Calculated properties

[PBEsol] trigonal GaInN₂ [No. 156]: unit cell dimension a = 3.354 angstrom, c-axis lattice parameter = 16.50 angstrom, ρ = 6.585 g cm⁻³, mean nearest-neighbour distance = 2.015 angstrom, shortest N–X distance (X in the first shell) = 1.924 angstrom, longest N–X distance (X = first-shell neighbor) = 2.174 angstrom
[PBE] monoclinic AlCu₃Ni₂ [No. 6]: unit cell dimension a = 4.364 angstrom, b = 2.626 angstrom, c-axis lattice parameter = 12.60 angstrom, ρ = 7.703 g cm⁻³, mean nearest-neighbour distance = 2.506 angstrom, conventional unit-cell parameter β = 90.34 degrees